First-principles data

transition-state theory on optB88-vdW//r2SCAN+rVV10 run on a-Si₃N₄ with an areal density of 4.3 per nm² for NH₂ and 4.3 per nm² for NH, tricarbonyl(trimethylenemethane)ruthenium adsorbed on a full inhibitor layer of benzenethiol (bound by PhSH + NH2* → C6H5S* + NH3; 3.4 per nm²), less one molecule per cell,, 1.16 nm² periodic slab model (remark: not checked against measurements; one patch of a glass that a learned potential made; the slab has a lower form; with estimated vibrations) finished: log10 of the molecular desorption rate constant in s⁻¹ at 150 °C = 10.6, log10 of the molecular desorption rate constant in s⁻¹ at 250 °C = 11.9, log10 of the molecular desorption rate constant in s⁻¹ at 350 °C = 12.8
transition-state theory on HSE06-D3(BJ)//r2SCAN+rVV10 run on methylated a-SiO₂ (SiOCH model) with 2.8 Si-CH₃ and 1.4 OH per nm², tricarbonyl(trimethylenemethane)ruthenium adsorbed on a full inhibitor layer of (dimethylamino)dimethyl(octyl)silane (bound by SiMe2(nOct)(NMe2) + H* → SiC10H23* + C2H7N; 0.7 per nm²), 1.45 nm² periodic slab model (remark: not checked against measurements; one patch of a glass that a learned potential made; the slab may have a lower form; with estimated vibrations) finished: log10 of the molecular desorption rate constant in s⁻¹ at 150 °C = 12.0
transition-state theory on rev-vdW-DF2//r2SCAN+rVV10 run on bare Ru(0001), (cyclopentadienyl)trimethoxohafnium adsorbed on a full inhibitor layer of acetylacetone (enol) (bound by Hacac → C5H7O2* + ½ H2; 2.5 per nm²), less one molecule per cell,, 1.57 nm² cell (remark: not checked against measurements; with estimated vibrations) finished: log10 of the molecular desorption rate constant in s⁻¹ at 150 °C = 12.6
transition-state theory on optB88-vdW//r2SCAN+rVV10 run on bare W(110), methoxo(methyl)bis(methylcyclopentadienyl)hafnium adsorbed on a full inhibitor layer of acetic acid (bound by AcOH → C2H3O2* + ½ H2; 7.4 per nm²), less one molecule per cell,, 1.48 nm² cell (remark: not checked against measurements; with estimated vibrations) finished: log10 of the molecular desorption rate constant in s⁻¹ at 150 °C = 11.4, log10 of the molecular desorption rate constant in s⁻¹ at 250 °C = 12.8